According to r2SCAN+rVV10, rhombohedral Y8Si3PTe3 (space group R-3m, No. 166) has an EFG Vzz (Si) of 0.49 ×10²¹ V/m², an EFG asymmetry parameter η at the Si site of 0.22, an EFG Vzz (P) of 0.39 ×10²¹ V/m², an EFG asymmetry parameter η at the P site of 0.00, an EFG Vzz (Te) of -3.22 ×10²¹ V/m² and an EFG asymmetry parameter η at the Te site of 0.45.

At the r2SCAN+rVV10 level, monoclinic Rb2AcPaTe4 (space group P2/m, No. 10) shows an absolute local spin moment on Pa including SOC of 1.46 μB.

According to r2SCAN+rVV10, tetragonal PbY5Te4 (space group I4/m, No. 87) has a 6s-projected electron count per Pb site in the occupied bands of 1.4, a barycentre of the filled part of the Pb 6s band referenced to the Fermi energy of -9.27 eV, a 6p-projected electron count per Pb site in the occupied bands of 3.3, a barycentre of the filled part of the Pb 6p band referenced to the Fermi energy of -2.13 eV, a 4d-projected electron count per Y site in the occupied bands of 2.1 and a 5s-projected electron count per Te site in the occupied bands of 1.6.

According to DFT-r2SCAN, monoclinic Cu2B2SeS3 (space group C2, No. 5) has an effective hole mass along a direction tilted 18° from the normal to the a–b plane of 0.35 mₑ, a hole effective mass along [010] of 0.78 mₑ and an effective mass of holes at 18° to the a-axis of 2.9 mₑ.

At the DFT-r2SCAN level, YMg2Al6 (space group P6/mmm) shows a bare Drude plasma energy of 6.17 eV, a lowest unscreened intraband plasma energy over electric-field directions of 5.94 eV, a lowest plasmon energy of 14.41 eV, a plasmonic figure of merit −ε′/ε″ at 633 nm of 0.36, a solar energy absorption of an opaque layer of 27 % and a light transmittance τv of a 10 nm layer of 12 %.

According to DFT-r2SCAN, tetragonal CaNi4In6 (space group I-42m, No. 121) has a Ca 3d PDOS at EF (states/eV/Ca atom) of 0.34, a Ni 3d PDOS at EF (states/eV/Ni atom) of 0.56, an In 5s PDOS at EF (states/eV/In atom) of 0.038 and an In 5p PDOS at EF (states/eV/In atom) of 0.40.

According to DFT-HSE06, monoclinic Rb3AcBi2Se6 (space group C2/m, No. 12) has a calculated energy gap of 2.73 eV.

According to DFT-r2SCAN, orthorhombic Ag5AuZn2 (space group Pbam, No. 55) has a real part of the dielectric function at 633 nm of -16 and an imaginary relative permittivity (2nk) at 633 nm of 4.1.

At the DFT-r2SCAN level, tetragonal Fe3Co4Ga (space group P4/mmm, No. 123) shows a volume scaling exponent of the magnetic moment of 0.30 and an inverse volume compressibility of 205 GPa.

At the DFT-r2SCAN level, orthorhombic Ti5NbCo6 (space group Immm, No. 71) shows an atomic volume of 13.6 A^3/atom.

According to r2SCAN+rVV10, monoclinic Tl3Bi2MnTe6 (space group C2/m, No. 12) has a first-neighbor distance r(Mn–Te) of 2.89 angstrom, a first-neighbor distance r(Bi–Te) of 3.12 angstrom and a first-neighbor distance r(Tl–Te) of 3.29 angstrom.

According to DFT-HSE06, triclinic Ca(OH)I·4H2O (space group P-1, No. 2) has a calculated energy gap of 4.41 eV.